DFT results

r2SCAN run on Sr3Ag2In3 (space group Cmcm), (131) surface (remark: perhaps lowered by a distortion) finished: surface energy = 0.62 J/m²
r2SCAN run on WAlB (space group Cmcm), (010) surface finished: surface energy = 2.13 J/m²